When HoRh<sub>3</sub>B<sub>2</sub> (#191) is calculated with r2SCAN, the 5d-projected electron count per Ho site in the occupied bands is 2.0, the occupied Ho 5d band center relative to the Fermi level is -2.99 eV, the 4d-projected electron count per Rh site in the occupied bands is 8.2, the occupied Rh 4d band center relative to the Fermi level is -3.35 eV, the 2p-projected electron count per B site in the occupied bands is 2.4 and the occupied B 2p band center relative to the Fermi level is -4.38 eV.

We ran r2SCAN on Rb<sub>2</sub>BaP<sub>2</sub>O<sub>7</sub> (#155) and found that its 2p-projected electron count per O site in the occupied bands is 5.1 and its DOS-weighted average of E − E<sub>VBM</sub> over occupied O 2p states is -2.30 eV.

When Ca<sub>4</sub>Al<sub>2</sub>N (#141) is calculated with r2SCAN, the 3p-projected electron count per Al site in the occupied bands is 3.0, the occupied Al 3p band center relative to the Fermi level is -1.30 eV, the 2p-projected electron count per N site in the occupied bands is 4.9 and the occupied N 2p band center relative to the Fermi level is -2.26 eV.

When Cs<sub>2</sub>Pd(NO<sub>3</sub>)<sub>4</sub> (#14) is calculated with r2SCAN, the 5p-projected electron count per Cs site in the occupied bands is 6.0, the DOS-weighted average of E − E<sub>VBM</sub> over occupied Cs 5p states is -6.57 eV, the 4d-projected electron count per Pd site in the occupied bands is 8.6, the DOS-weighted average of E − E<sub>VBM</sub> over occupied Pd 4d states is -1.50 eV, the 2p-projected electron count per N site in the occupied bands is 1.8 and the DOS-weighted average of E − E<sub>VBM</sub> over occupied N 2p states is -8.56 eV.